At the GGA-PBE level, gallium nitride shows a lattice parameter a of 3.218 Å, a lattice parameter c of 5.243 Å, a mass density of 5.912 g/cc, an average nearest-neighbor distance of 1.967 Å, a minimum first-shell distance around Ga of 1.967 Å and a longest Ga bond length in the first coordination shell of 1.975 Å. Measurements on it find a = 3.19 Å (300 K) and a density of 6.1 g/cm³ (wurtzite, 300 K).